Simulation summary

a-SiO2 (4.1 OH/nm²), O atom (in a molecule with no bond to the surface; bonded to 2 H; accepting an H bond from O, donating an H bond to O) of intact adsorbed H2O, coverage 0.69 × 10¹⁴ cm⁻² / r2SCAN on r2SCAN+rVV10 geometries (remark: one small patch, and a learned potential made the glass; the surface is metastable, as it has a lower form) / Bader charge of O (ground state): -1.29 e / Bader charge of O (with the core hole, counting its charge): -0.97 e / adsorbate's gain of Bader electrons with the core hole (which overstates the charge transfer): 0.13
reduced-density amorphous InGaZnO4 (ρ = 5.24 g cm⁻³), In atom (bonded to 6 O; 3.85 Å from the defect) at an O vacancy holding two H (charge +2; as one H on metal and a hydroxyl; the missing O was bonded to 2 In and 1 Ga; nearest metals Ga at 1.8 Å, In at 2.3 Å, In at 2.4 Å, Ga at 3.2 Å and In at 3.4 Å) / r2SCAN (remark: not checked against measurements; a learned potential made the glass; without the cell's charged background, about 0.2 eV higher per unit of positive charge; with the core hole its sign may differ) / initial-state In 1s binding-energy shift (relative to its element's mean in the defect-free film): 0.10 eV / initial-state In 1s binding-energy shift (relative to the same atom without the defect): 0.10 eV